{"formula": "AgTaO(SeO3)2 (310) surface", "sg": "Cmcm, No. 63", "case": "OSe (out of O2Se) termination above 2 O, a half-occupied layer of Ag, Se, 2 O, O (out of O2Se) and Ta2O2", "xc": "r2SCAN+rVV10", "vertical relaxation of surface selenium (negative towards the centre of the slab) [Å]": 0.06, "vertical relaxation of surface oxygen (negative towards the centre of the slab) [Å]": 0.67}